Relaxed structures from a DFT study of a Ge vacancy near the interface of SiO2 on Si0.75Ge0.25(110) strained to Si

They can include metastable forms and reference structures, such as a clean host or a free molecule. Learned potentials proposed many of the starting structures, and made any amorphous part.

A periodic cell (Ge23H6O73Si128, charge -4), relaxed in r2SCAN:
230
Lattice="10.8886 0 0 0 11.5491 0 -0.1192 0.8476 31.2664" pbc="T T T"
Si 1.504 4.109 0.566
Si 7.974 6.086 0.646
Si 1.49 0.332 0.654
Si 7.937 2.172 0.662
Si 2.869 6.044 0.701
Si 1.464 7.902 0.678
Si 2.726 9.889 0.738
Si 2.895 2.215 0.798
Si 8.072 9.942 0.831
Si 6.629 0.226 0.869
Si 6.684 4.146 0.863
Si 6.711 8.04 0.865
Si 0.001 0.31 2.532
Si 9.492 2.212 2.483
Si 0.024 4.129 2.478
Si 9.492 6.03 2.482
Ge 0.015 7.956 2.594
Si 9.533 9.931 2.646
Si 4.015 6.055 2.742
Si 3.989 9.91 2.724
Si 5.346 0.257 2.797
Si 4.042 2.194 2.809
Ge 5.405 4.136 2.843
Ge 5.397 7.996 2.819
Si 8.156 2.203 4.501
Si 1.286 4.175 4.522
Si 8.199 6.05 4.524
Si 1.243 0.279 4.571
Si 6.778 0.297 4.643
Si 1.301 7.94 4.642
Ge 8.178 9.906 4.636
Ge 2.618 2.211 4.682
Si 6.847 4.139 4.707
Si 2.687 6.051 4.665
Si 6.813 7.947 4.716
Ge 2.647 9.904 4.671
Si 10.851 0.247 6.54
Ge 9.47 2.182 6.515
Ge -0.001 4.161 6.544
Si 9.496 6.092 6.497
Si 5.45 0.262 6.592
Ge 4.084 2.231 6.638
Si 5.464 4.184 6.616
Si 4.016 6.048 6.644
Si 5.424 7.944 6.626
Si -0.012 7.977 6.592
Si 4.088 9.887 6.605
Si 9.516 9.883 6.614
Ge 8.079 6.065 8.436
Ge 1.384 0.277 8.485
Si 6.8 0.269 8.52
Si 8.089 2.23 8.488
Si 1.419 4.22 8.5
Si 1.403 7.91 8.49
Si 2.734 9.845 8.542
Si 8.114 9.866 8.514
Si 2.7 2.264 8.582
Si 6.7 4.123 8.607
Si 6.674 7.992 8.637
Ge 2.959 6.072 8.876
Si 9.504 2.208 10.383
Si 0.024 4.098 10.4
Ge 9.551 6.061 10.388
Si 0.045 8.01 10.422
Si 9.527 9.885 10.406
Si -0.04 11.821 10.426
Ge 5.345 11.809 10.435
Si 4.106 2.319 10.459
Ge 5.15 4.538 10.469
Si 5.185 7.631 10.478
Si 4.122 9.747 10.461
Si 2.91 6.075 11.947
Si 2.684 2.228 12.331
Si 8.108 2.225 12.286
Si 6.722 4.107 12.29
Si 1.422 4.232 12.307
Si 6.677 7.983 12.307
Si 1.384 11.811 12.321
Ge 8.101 6.055 12.356
Si 1.411 7.895 12.357
Si 2.708 9.865 12.358
Ge 8.132 9.871 12.354
Si 6.783 11.838 12.355
Ge 4.029 6.069 14.13
Si 4.066 2.188 14.248
Ge 9.542 2.232 14.194
Si 0.04 4.168 14.224
Si 5.423 4.105 14.251
Si 9.54 6.068 14.257
Si 0.002 7.972 14.275
Si 5.418 7.999 14.315
Si 4.043 9.906 14.331
Si 9.501 9.851 14.319
Ge 0.024 11.777 14.298
Si 5.415 11.827 14.278
Si 1.468 4.113 16.106
Si 2.787 2.175 16.212
Ge 8.202 2.197 16.212
Si 6.738 4.099 16.196
Si 2.768 6.037 16.169
Ge 8.086 6.06 16.157
Si 8.082 9.9 16.211
Si 6.755 11.822 16.217
Ge 1.327 7.964 16.296
Si 6.678 8.017 16.325
Si 2.724 9.921 16.331
Si 1.366 11.851 16.292
Si 0.196 4.196 18.014
Si 9.523 5.941 18.014
Si 9.666 2.331 18.119
Si 4.038 5.985 18.13
Si 9.415 9.973 18.113
Si 4.126 2.187 18.163
Si 5.462 4.115 18.166
Si 10.677 7.979 18.19
Si -0.029 11.819 18.205
Si 5.45 11.79 18.172
Si 5.291 7.942 18.305
Si 3.995 9.968 18.343
H 3.228 2.19 19.363
O 8.661 2.749 19.381
O 8.644 5.506 19.367
O 1.024 4.337 19.474
O 3.13 5.958 19.528
O 8.549 10.111 19.539
O 6.42 11.729 19.53
O 6.401 4.116 19.552
O 0.829 11.596 19.62
O 3.107 10.253 19.749
O 6.11 7.666 19.763
Si 7.977 4.127 19.887
Si 1.914 5.345 20.372
Si 7.434 10.857 20.417
Si 0.27 7.924 20.461
Si 1.747 10.643 20.541
O 1.038 6.569 20.974
O 1.032 9.265 21.014
H 9.85 7.926 21.154
Si 6.133 8.186 21.273
O 6.679 9.709 21.295
O 8.231 4.117 21.476
O 8.088 11.883 21.5
O 2.492 4.529 21.652
O 1.935 11.445 21.948
O 4.66 8.213 21.979
O 7.003 7.213 22.273
O 3.081 2.109 22.567
O 4.95 3.976 22.558
Si 3.347 3.701 22.701
Si 8.716 4.587 22.911
Si 7.698 0.82 22.981
O 6.602 1.999 23.004
O 9.195 6.141 23.006
Si 2.079 0.977 23.13
O 9.958 3.701 23.426
Si 8.118 7.269 23.459
O 0.701 1.67 23.643
Si 6.082 3.409 23.581
Si 4.483 8.331 23.577
O 8.451 8.864 23.636
O 9.027 1.257 23.773
O 7.37 4.364 23.817
O 7.021 11.152 23.774
O 3.266 9.309 23.949
H 0.46 9.593 24.081
Si 10.2 2.285 24.169
O 2.933 4.06 24.242
O 4.122 6.868 24.196
O 5.856 8.897 24.244
Si 7.257 9.699 24.392
O 2.69 11.779 24.442
O 0.847 9.892 24.907
O 5.334 3.266 25.024
O 7.826 6.855 25.023
Si 2.425 10.259 24.952
Si 3.887 3.799 25.535
Si 3.602 6.701 25.727
O 10.11 2.542 25.775
O 2.001 6.95 25.821
O 7.635 9.918 25.949
O 10.276 7.147 26.113
O 9.046 4.882 26.318
O 4.005 5.236 26.285
Si 8.797 6.482 26.274
O 3.248 2.687 26.497
O 2.893 10.051 26.49
H 6.711 12.245 26.464
O 4.358 7.849 26.564
Si 0.8 7.063 26.901
Si 9.456 3.449 26.954
Si 6.806 10.879 26.978
O 5.342 10.258 27.142
Si 4.087 9.279 27.274
O 8.133 2.8 27.632
O 8.115 7.052 27.618
O 1.372 1.331 27.791
Si 2.652 2.3 27.942
O 0.878 5.79 27.872
O 1.024 8.333 27.858
O 10.488 3.615 28.19
O 7.504 10.871 28.429
O 9.877 12.038 28.557
O 2.185 3.666 28.677
O 9.707 9.439 28.71
O 3.752 1.508 28.824
Si 0.801 4.496 28.819
O 3.873 8.91 28.831
O 7.381 4.964 28.884
Si 7.45 3.367 29.002
Si 7.414 6.562 28.993
Si 0.552 12.14 28.975
O 5.922 2.861 29.061
O 5.904 7.154 29.057
Si 0.385 9.195 29.056
O 1.135 10.632 29.098
Si 8.95 10.817 29.111
Si 4.8 2.084 29.926
Si 4.766 8.002 29.858
O 8.304 2.931 30.31
O 8.306 6.992 30.279
O 0.682 1.344 30.394
O 0.563 4.885 30.36
O 0.519 8.521 30.506
O 3.762 7.001 30.632
O 8.857 10.909 30.705
O 5.531 0.925 30.773
O 5.533 9.009 30.85
H 3.531 10.76 30.845
O 3.975 3.066 30.899
H 5.612 5.033 30.989

A periodic cell (Ge23H6O73Si128, charge -1, net moment 1 μB), relaxed in r2SCAN:
230
Lattice="10.8886 0 0 0 11.5491 0 -0.1192 0.8476 31.2664" pbc="T T T"
Si 1.49 4.095 0.565
Si 1.472 0.328 0.653
Si 7.907 2.158 0.655
Si 2.837 6.038 0.715
Si 7.934 6.087 0.654
Si 1.441 7.902 0.665
Si 2.7 9.884 0.74
Si 6.587 0.217 0.838
Si 2.88 2.202 0.796
Si 8.042 9.943 0.816
Si 6.657 4.135 0.857
Si 6.677 8.042 0.863
Si 10.856 0.293 2.532
Si 9.457 2.193 2.489
Si 10.875 4.112 2.472
Si 9.459 6.017 2.491
Ge 10.869 7.945 2.583
Si 9.495 9.918 2.647
Si 3.957 9.9 2.731
Si 5.325 0.239 2.791
Si 4.027 2.176 2.809
Ge 5.382 4.12 2.84
Si 3.999 6.042 2.754
Ge 5.367 7.991 2.823
Si 8.126 2.179 4.505
Si 1.252 4.144 4.513
Si 8.166 6.029 4.53
Si 1.201 0.256 4.575
Si 6.749 0.273 4.643
Si 1.262 7.928 4.633
Ge 8.15 9.886 4.642
Ge 2.584 2.183 4.668
Si 6.819 4.115 4.702
Si 2.636 6.032 4.652
Si 6.783 7.93 4.714
Ge 2.61 9.887 4.673
Si 10.813 0.222 6.55
Ge 9.43 2.15 6.523
Ge 10.839 4.128 6.523
Si 9.463 6.065 6.502
Si 5.42 0.232 6.592
Ge 4.03 2.181 6.632
Si 5.425 4.122 6.603
Si 4.031 6.02 6.581
Si 5.391 7.945 6.623
Si 10.833 7.955 6.583
Si 4.037 9.876 6.61
Si 9.475 9.862 6.625
Ge 1.283 0.233 8.532
Si 6.759 0.232 8.524
Si 8.084 2.164 8.513
Si 1.293 4.081 8.519
Si 6.73 4.078 8.544
Ge 8.089 6.031 8.463
Si 1.296 7.96 8.523
Si 8.108 9.856 8.55
Si 2.654 2.186 8.58
Ge 2.683 6.019 8.583
Si 6.703 7.965 8.586
Si 2.693 9.844 8.556
Si 10.841 4.057 10.449
Ge 9.495 6.029 10.45
Si 3.987 2.17 10.505
Si 9.428 2.173 10.455
Ge 5.37 4.11 10.514
Si 5.38 7.925 10.549
Si -0.008 7.972 10.489
Si 4.011 9.819 10.516
Si 9.448 9.83 10.493
Ge 5.377 11.777 10.482
Si 10.777 11.777 10.509
Si 3.996 6.047 10.601
Si 2.656 2.162 12.432
Si 8.062 2.199 12.391
Si 1.322 4.103 12.359
Ge 8.078 6.024 12.439
Si 1.331 7.926 12.437
Si 1.344 11.763 12.378
Si 6.759 11.799 12.438
Si 6.668 4.108 12.517
Si 2.686 9.841 12.461
Ge 8.064 9.8 12.473
Si 6.584 7.884 12.581
Ge 2.756 5.995 12.694
Si 4.065 2.114 14.333
Ge 9.544 2.199 14.254
Si 0.037 4.134 14.307
Si 9.535 6.037 14.321
Si 5.41 11.753 14.347
Si -0.013 7.947 14.359
Si 4.03 9.837 14.428
Si 9.493 9.838 14.403
Ge 0.02 11.755 14.353
Si 5.303 4.099 14.476
Si 5.2 7.793 14.6
Si 3.743 5.817 15.253
Si 1.719 4.327 15.963
Si 6.822 4.03 16.247
Ge 8.087 6.046 16.209
Ge 8.247 2.138 16.261
Si 2.778 2.217 16.263
Ge 1.361 7.971 16.335
Si 8.098 9.887 16.279
Si 6.771 11.802 16.262
Si 1.367 11.877 16.336
Si 6.704 8.014 16.418
Si 2.716 9.942 16.391
Si 4.195 5.967 17.787
Si 0.33 4.296 17.877
Si 9.59 5.99 18.009
Si 9.795 2.386 18.073
Si 4.162 2.215 18.195
Si 5.574 4.103 18.199
Si 10.726 8.022 18.196
Si 9.446 10.005 18.172
Si 5.469 11.799 18.215
Si 0.009 11.846 18.255
Si 5.311 7.934 18.354
Si 4.019 9.972 18.383
O 3 5.848 18.945
O 8.846 2.853 19.344
H 3.265 2.227 19.392
O 1.001 4.313 19.414
O 8.749 5.564 19.376
O 6.465 11.739 19.538
O 6.525 4.121 19.561
O 8.566 10.1 19.574
O 0.903 11.627 19.627
O 6.054 7.64 19.825
O 3.164 10.282 19.781
Si 8.102 4.177 19.908
Si 2.043 5.329 20.135
Si 0.405 7.913 20.451
Si 7.456 10.861 20.456
Si 1.802 10.675 20.579
O 1.318 6.607 20.813
O 1.082 9.289 20.994
H 10.018 7.779 21.179
Si 6.106 8.202 21.327
O 6.681 9.715 21.302
O 2.772 4.558 21.363
O 8.338 4.143 21.488
O 8.123 11.891 21.512
O 4.63 8.283 22.008
O 1.985 11.479 21.967
O 6.967 7.226 22.322
O 3.111 2.158 22.483
O 5.054 3.984 22.494
Si 3.446 3.742 22.564
Si 8.769 4.616 22.946
Si 7.758 0.841 23.001
O 6.651 2.007 23.015
O 9.194 6.186 23.038
Si 2.138 1.037 23.129
O 10.025 3.76 23.47
Si 8.089 7.28 23.502
Si 6.127 3.42 23.574
Si 4.449 8.398 23.61
O 0.774 1.741 23.659
O 8.428 8.868 23.685
O 9.098 1.301 23.751
O 7.418 4.365 23.83
O 7.083 11.183 23.804
O 3.209 9.339 23.993
O 2.973 4.142 24.086
Si 10.261 2.324 24.181
O 4.103 6.922 24.198
O 5.821 8.973 24.273
Si 7.25 9.729 24.432
O 2.778 11.862 24.444
H 0.419 9.351 24.716
O 0.829 10.205 24.865
O 5.316 3.3 24.986
Si 2.436 10.365 24.977
O 7.788 6.854 25.06
Si 3.849 3.838 25.432
Si 3.561 6.729 25.714
O 10.133 2.562 25.791
O 1.956 6.988 25.809
O 7.612 9.938 25.996
O 10.249 7.196 26.128
O 3.938 5.247 26.235
Si 8.78 6.501 26.296
O 3.164 2.735 26.39
O 9.06 4.908 26.35
O 2.917 10.108 26.512
H 6.615 12.243 26.495
O 4.311 7.85 26.592
Si 0.777 7.085 26.911
Si 9.466 3.464 26.96
Si 6.775 10.889 27.024
Si 4.059 9.278 27.308
O 5.351 10.209 27.27
O 8.139 2.819 27.643
O 8.106 7.069 27.648
O 1.375 1.352 27.785
O 1.012 8.371 27.848
Si 2.647 2.343 27.864
O 0.851 5.828 27.9
O 10.488 3.622 28.209
O 7.502 10.937 28.466
O 2.195 3.696 28.641
O 9.882 12.073 28.585
O 3.775 1.567 28.737
O 9.699 9.472 28.723
Si 0.805 4.508 28.809
O 7.409 4.977 28.948
O 3.81 8.874 28.863
Si 7.469 3.378 29.013
Si 7.408 6.577 29.014
Si 0.563 12.168 28.971
O 5.939 2.893 29.104
O 5.889 7.145 29.099
Si 0.379 9.224 29.051
O 1.135 10.656 29.127
Si 8.951 10.854 29.122
Si 4.781 2.099 29.889
Si 4.733 7.989 29.87
O 8.315 2.924 30.333
O 8.29 7.022 30.313
O 0.694 1.368 30.401
O 0.575 4.875 30.366
O 0.509 8.527 30.501
O 3.759 6.981 30.685
O 8.864 10.921 30.73
O 5.48 0.926 30.76
O 3.937 3.047 30.891
O 5.484 9.008 30.875
H 3.53 10.757 30.869
H 5.557 5.022 31.011

A periodic cell (Ge23H6O73Si128, charge +1, net moment 1 μB), relaxed in r2SCAN:
230
Lattice="10.8886 0 0 0 11.5491 0 -0.1192 0.8476 31.2664" pbc="T T T"
Si 1.482 0.311 0.627
Si 7.919 2.144 0.64
Si 1.499 4.084 0.554
Si 7.951 6.065 0.64
Si 2.85 6.026 0.691
Si 1.449 7.888 0.657
Si 2.713 9.868 0.714
Si 2.888 2.188 0.783
Si 6.669 4.119 0.842
Si 8.062 9.923 0.811
Si 6.614 0.2 0.853
Si 6.698 8.024 0.852
Si 10.878 0.279 2.516
Si 9.479 2.18 2.465
Si 0.004 4.097 2.46
Si 9.479 6.003 2.475
Ge -0.001 7.928 2.577
Si 9.522 9.902 2.634
Si 4.016 6.03 2.728
Si 3.974 9.885 2.705
Si 5.336 0.223 2.79
Si 4.035 2.16 2.798
Ge 5.391 4.101 2.818
Ge 5.385 7.974 2.809
Si 8.145 2.164 4.474
Si 1.271 4.132 4.491
Si 8.185 6.014 4.506
Si 1.221 0.242 4.553
Si 6.769 0.26 4.628
Si 2.653 6.018 4.619
Si 1.282 7.916 4.617
Ge 2.63 9.87 4.647
Ge 8.17 9.872 4.62
Ge 2.598 2.167 4.653
Si 6.838 4.101 4.671
Si 6.807 7.919 4.692
Si 10.836 0.205 6.524
Ge 9.452 2.136 6.486
Ge 10.858 4.111 6.496
Si 4.059 6.009 6.529
Si 9.485 6.055 6.476
Si 5.439 0.218 6.57
Ge 4.051 2.168 6.604
Si 5.446 4.105 6.566
Si 5.414 7.934 6.595
Si 10.854 7.943 6.562
Si 4.059 9.866 6.579
Si 9.496 9.852 6.602
Ge 8.107 6.021 8.429
Si 8.107 2.144 8.471
Si 1.319 4.064 8.482
Si 6.759 4.063 8.494
Ge 2.7 6.005 8.509
Si 1.323 7.96 8.495
Si 2.726 9.836 8.525
Si 8.129 9.848 8.523
Ge 1.308 11.768 8.501
Si 6.775 11.771 8.498
Si 2.683 2.166 8.553
Si 6.728 7.964 8.553
Si 9.455 2.143 10.402
Si 10.843 4.033 10.392
Ge 9.519 6.024 10.408
Si 0.004 7.969 10.448
Si 4.01 2.154 10.481
Ge 5.412 4.075 10.464
Si 4.07 6.039 10.467
Si 5.415 7.936 10.519
Si 4.03 9.826 10.495
Si 9.457 9.825 10.473
Ge 5.422 11.765 10.472
Si 10.807 11.757 10.474
Si 1.298 4.057 12.305
Si 2.674 2.141 12.403
Si 8.139 2.173 12.357
Si 6.755 4.072 12.43
Ge 2.673 5.989 12.404
Ge 8.121 6.014 12.403
Si 1.316 7.97 12.412
Si 2.7 9.858 12.44
Si 1.334 11.765 12.366
Si 6.798 11.797 12.44
Ge 8.103 9.78 12.476
Si 6.617 7.869 12.554
Si 4.081 2.092 14.298
Ge 9.574 2.25 14.266
Si 5.373 4.034 14.335
Si 0.111 4.182 14.309
Si 9.543 6.045 14.312
Si 5.444 11.736 14.343
Si 0.019 7.935 14.373
Si 4.025 9.846 14.412
Si 9.51 9.85 14.438
Ge 0.028 11.777 14.363
Si 3.75 5.768 14.546
Si 5.187 7.794 14.54
Si 1.88 4.473 15.934
Si 6.747 4.09 16.23
Ge 8.084 6.053 16.198
Ge 8.232 2.207 16.259
Si 2.834 2.277 16.252
Si 8.058 9.875 16.278
Si 6.783 11.832 16.265
Si 1.387 11.94 16.324
Si 6.647 7.984 16.405
Ge 1.336 8.061 16.398
Si 2.748 9.995 16.394
Si 0.424 4.415 17.857
Si 9.857 2.464 18.03
Si 9.596 6.043 17.997
Si 4.155 2.213 18.22
Si 5.52 4.117 18.225
Si 4.043 5.999 18.214
Si 10.698 8.071 18.236
Si 9.412 10.061 18.17
Si 5.487 11.822 18.226
Si 0.015 11.887 18.235
Si 5.278 7.98 18.379
Si 4.012 10.02 18.409
O 8.946 2.944 19.312
H 3.223 2.197 19.387
O 1.135 4.446 19.359
O 8.77 5.621 19.363
O 6.571 4.133 19.5
O 6.484 11.783 19.534
O 3.2 6.015 19.619
O 8.577 10.162 19.585
O 0.865 11.625 19.618
O 6.062 7.682 19.815
O 3.133 10.32 19.778
Si 8.14 4.224 19.895
Si 1.944 5.38 20.418
Si 0.274 7.967 20.532
Si 7.452 10.9 20.483
Si 1.77 10.693 20.595
O 1.03 6.59 20.967
O 1.071 9.295 21
H 9.841 7.976 21.179
Si 6.096 8.223 21.342
O 6.655 9.743 21.28
O 8.351 4.175 21.466
O 8.103 11.929 21.537
O 2.457 4.51 21.66
O 4.617 8.274 22.012
O 1.95 11.498 21.966
O 6.976 7.25 22.308
O 4.932 4.018 22.547
O 3.097 2.123 22.601
Si 3.341 3.714 22.737
Si 8.743 4.647 22.944
Si 7.695 0.877 23.024
O 6.603 2.057 22.983
O 9.189 6.212 23.021
Si 2.078 1.009 23.181
O 9.969 3.765 23.487
Si 8.091 7.311 23.506
O 0.7 1.724 23.641
Si 6.073 3.46 23.574
Si 4.432 8.377 23.623
O 8.4 8.906 23.678
O 9.018 1.325 23.804
O 7.356 4.427 23.774
O 7.003 11.205 23.791
O 3.184 9.311 23.996
Si 10.211 2.329 24.2
O 4.112 6.896 24.217
O 2.925 4.092 24.264
O 5.806 8.966 24.262
Si 7.214 9.756 24.431
O 2.671 11.805 24.488
H 0.34 9.252 24.911
O 0.769 10.109 24.854
O 5.335 3.312 25.019
Si 2.368 10.293 24.997
O 7.816 6.872 25.061
Si 3.889 3.826 25.553
O 10.14 2.558 25.808
Si 3.603 6.721 25.751
O 1.998 6.977 25.85
O 7.576 9.969 25.99
O 10.282 7.171 26.13
O 9.058 4.896 26.344
O 3.998 5.256 26.313
Si 8.802 6.492 26.294
H 6.636 0.74 26.529
O 3.259 2.704 26.514
O 2.853 10.04 26.528
O 4.364 7.865 26.589
Si 0.801 7.046 26.932
Si 9.46 3.456 26.969
Si 6.748 10.92 27.028
O 5.295 10.286 27.232
Si 4.056 9.284 27.305
O 8.124 2.806 27.631
O 8.13 7.051 27.65
O 1.371 1.319 27.796
Si 2.648 2.294 27.941
O 0.877 5.77 27.894
O 1.004 8.319 27.894
O 10.465 3.603 28.232
O 7.471 10.903 28.476
O 9.863 12.044 28.566
O 2.174 3.639 28.719
O 9.677 9.441 28.722
O 3.738 1.494 28.838
Si 0.792 4.473 28.83
O 7.38 4.956 28.944
O 3.831 8.877 28.862
Si 7.451 3.356 28.999
Si 7.418 6.555 29.005
Si 0.539 12.135 28.967
O 5.928 2.844 29.092
O 5.909 7.146 29.096
Si 0.352 9.193 29.066
O 1.109 10.625 29.143
Si 8.931 10.827 29.11
Si 4.793 2.062 29.92
Si 4.749 7.983 29.86
O 8.304 2.905 30.318
O 8.307 6.986 30.307
O 0.663 1.34 30.401
O 0.551 4.872 30.381
O 0.472 8.512 30.528
O 3.773 6.969 30.67
O 8.867 10.907 30.721
O 5.503 0.896 30.789
H 3.548 10.734 30.849
O 3.987 3.041 30.928
O 5.492 8.994 30.882
H 5.568 5.013 30.999

A periodic cell (Ge23H6O73Si128, charge +2), relaxed in r2SCAN:
230
Lattice="10.8886 0 0 0 11.5491 0 -0.1192 0.8476 31.2664" pbc="T T T"
Si 1.504 4.099 0.535
Si 1.486 0.33 0.607
Si 7.924 2.165 0.621
Si 7.954 6.086 0.622
Si 1.459 7.906 0.638
Si 2.853 6.042 0.688
Si 2.718 9.888 0.693
Si 6.621 0.22 0.835
Si 2.897 2.206 0.763
Si 6.673 4.14 0.824
Si 6.697 8.045 0.833
Si 8.066 9.94 0.793
Si 9.486 2.208 2.449
Si 0.014 4.123 2.45
Si -0.005 0.306 2.499
Si 9.487 6.029 2.458
Ge 0.01 7.953 2.56
Si 9.531 9.926 2.614
Si 4.017 6.05 2.737
Si 3.976 9.913 2.686
Si 5.343 0.247 2.775
Si 4.042 2.184 2.782
Ge 5.397 4.126 2.804
Ge 5.38 7.996 2.791
Si 1.22 0.273 4.537
Si 8.152 2.197 4.457
Si 1.28 4.159 4.485
Si 8.193 6.045 4.489
Si 6.782 0.29 4.608
Ge 2.609 2.192 4.64
Si 2.657 6.045 4.642
Si 1.29 7.945 4.602
Ge 2.635 9.902 4.633
Ge 8.177 9.898 4.597
Si 6.846 4.135 4.654
Si 6.811 7.947 4.666
Si 10.831 0.238 6.51
Ge 9.452 2.179 6.474
Ge 10.862 4.15 6.486
Si 9.49 6.089 6.46
Si 10.859 7.973 6.544
Si 5.467 0.249 6.555
Ge 4.077 2.201 6.583
Si 5.459 4.14 6.557
Si 4.077 6.044 6.561
Si 5.424 7.97 6.576
Si 4.076 9.902 6.556
Si 9.495 9.877 6.582
Ge 8.118 6.06 8.422
Ge 1.344 0.261 8.453
Si 6.804 0.258 8.492
Si 2.702 2.206 8.52
Si 8.114 2.196 8.468
Si 1.343 4.099 8.464
Si 6.749 4.122 8.497
Si 1.337 7.997 8.472
Si 6.722 7.985 8.534
Si 2.741 9.869 8.498
Si 8.149 9.866 8.516
Ge 2.706 6.045 8.586
Si 4.016 2.187 10.447
Si 9.493 2.175 10.388
Si -0.017 4.106 10.372
Ge 9.529 6.071 10.402
Si 0.063 7.979 10.445
Si 9.536 9.888 10.432
Si -0.021 11.806 10.423
Ge 5.424 11.806 10.439
Ge 5.393 4.12 10.498
Si 5.403 7.973 10.523
Si 4.037 9.871 10.461
Si 4.029 6.081 10.617
Si 8.15 2.186 12.31
Si 2.722 2.145 12.396
Si 1.197 3.907 12.359
Si 6.799 4.089 12.404
Ge 8.133 6.057 12.385
Si 1.349 8.008 12.416
Si 6.762 8.011 12.434
Si 2.737 9.873 12.423
Ge 8.182 9.904 12.384
Si 1.314 11.775 12.361
Si 6.785 11.839 12.396
Ge 4.007 6.098 14.06
Ge 9.535 2.219 14.23
Si 4.066 2.171 14.316
Si 5.386 4.097 14.26
Si 0.02 4.195 14.345
Si 9.519 6.086 14.306
Si 0.014 7.965 14.345
Si 5.402 8.027 14.346
Si 5.435 11.828 14.317
Si 4.04 9.936 14.396
Si 9.501 9.87 14.359
Ge 0.029 11.779 14.367
Si 2.732 6.05 16.113
Ge 8.181 2.226 16.246
Si 1.482 4.104 16.176
Si 6.702 4.138 16.217
Ge 8.075 6.069 16.199
Si 8.075 9.887 16.24
Si 6.776 11.833 16.232
Si 2.786 2.163 16.271
Ge 1.313 7.977 16.365
Si 6.659 8.005 16.371
Si 2.717 9.927 16.377
Si 1.356 11.851 16.352
Si 0.18 4.197 18.079
Si 4.018 6.006 18.107
Si 9.519 5.952 18.058
Si 4.132 2.184 18.214
Si 9.639 2.341 18.171
Si 5.432 4.128 18.21
Si 9.4 9.949 18.166
Si 5.48 11.803 18.206
Si 10.68 7.972 18.254
Si -0.06 11.812 18.261
Si 5.269 7.953 18.369
Si 4.004 9.994 18.383
H 3.209 2.166 19.387
O 8.595 2.784 19.361
O 8.605 5.531 19.362
O 2.993 5.983 19.387
O 0.992 4.307 19.518
O 6.474 11.742 19.509
O 6.376 4.165 19.561
O 8.525 10.079 19.553
O 0.824 11.582 19.622
O 3.122 10.323 19.739
O 6.069 7.654 19.789
Si 7.949 4.161 19.942
Si 1.907 5.333 20.395
Si 0.296 7.926 20.545
Si 7.434 10.853 20.466
Si 1.769 10.67 20.586
O 1.033 6.548 21
O 1.102 9.257 20.988
H 9.857 7.961 21.18
Si 6.093 8.184 21.324
O 6.622 9.714 21.27
O 8.252 4.145 21.495
O 8.104 11.88 21.507
O 2.599 4.54 21.597
O 1.963 11.489 21.944
O 4.611 8.217 21.986
O 6.986 7.216 22.28
O 3.117 2.122 22.547
O 5 3.986 22.558
Si 3.403 3.705 22.706
Si 7.729 0.833 23.007
O 6.646 2.021 22.995
Si 8.736 4.609 22.953
O 9.188 6.172 23.006
Si 2.113 1.007 23.154
O 9.985 3.723 23.428
Si 8.098 7.282 23.483
O 0.744 1.719 23.638
Si 6.111 3.413 23.605
Si 4.433 8.347 23.599
O 8.411 8.876 23.648
O 9.073 1.268 23.76
O 7.393 4.375 23.845
O 7.03 11.171 23.778
O 3.192 9.292 23.966
Si 10.235 2.301 24.171
O 2.957 4.076 24.227
O 4.112 6.873 24.205
O 5.813 8.935 24.225
Si 7.223 9.717 24.41
O 2.725 11.797 24.449
O 0.79 10.135 24.818
H 0.348 9.286 24.877
O 5.342 3.262 25.032
O 7.82 6.86 25.042
Si 2.393 10.291 24.963
Si 3.896 3.807 25.534
Si 3.606 6.702 25.74
O 10.133 2.553 25.775
O 2.002 6.958 25.843
O 7.577 9.922 25.973
O 10.285 7.183 26.117
O 9.08 4.902 26.331
O 4.005 5.235 26.296
Si 8.81 6.495 26.278
O 3.238 2.698 26.493
O 2.867 10.033 26.497
H 6.657 12.258 26.489
O 4.366 7.847 26.579
Si 9.468 3.455 26.943
Si 0.803 7.052 26.92
Si 6.758 10.892 27.001
O 5.303 10.268 27.222
Si 4.06 9.272 27.283
O 8.131 2.816 27.613
O 8.132 7.055 27.632
O 1.37 1.324 27.788
Si 2.645 2.301 27.927
O 0.862 5.787 27.9
O 1.019 8.332 27.873
O 10.476 3.595 28.208
O 7.477 10.889 28.452
O 9.862 12.045 28.554
O 2.177 3.649 28.708
O 9.687 9.439 28.712
O 3.74 1.509 28.828
Si 0.791 4.477 28.814
O 3.828 8.873 28.846
O 7.394 4.967 28.946
Si 7.462 3.367 28.981
Si 7.425 6.567 28.989
Si 0.364 9.198 29.048
Si 0.537 12.141 28.956
O 5.938 2.856 29.08
O 5.915 7.152 29.091
O 1.113 10.634 29.143
Si 8.934 10.823 29.09
Si 4.755 7.995 29.846
Si 4.8 2.078 29.901
O 8.313 2.916 30.306
O 8.312 7.009 30.293
O 0.656 1.352 30.39
O 0.549 4.869 30.372
O 0.488 8.514 30.512
O 3.792 6.987 30.685
O 8.866 10.91 30.704
O 5.506 0.913 30.779
H 3.561 10.756 30.835
O 3.999 3.058 30.917
O 5.499 9.017 30.86
H 5.565 5.034 30.989
